Compound, Space group, Case, Theory, Calculated E_gap [eV], lab value
CaTi2Pt2, "I4/mmm, No. 139", -, HSEsol, 0.00, -
CaMgSbH, "P4/nmm, No. 129", constrained to the CaMgBiH lattice, HSE06 hybrid DFT, 0.90, -
Rb2SF4Cl2, "I4/m, No. 87", -, evGW0@r2SCAN, 4.92, -
hexagonal InN, -, -, DFT-LDA, 0.00, "band gap = 0.68 eV (300 K, direct)"
LaAgOS, "P4/nmm, No. 129", -, DFT (PBEsol), 1.34, -
CdZn3STe3, "Amm2, No. 38", -, GW (G₀W₀@r2SCAN), 1.76, -
3R-InSe, -, -, SOGGA11-X, 2.54, band gap = 1.29 eV (γ)
NaAlSiSe4, "I-4, No. 82", -, AM05, 2.76, -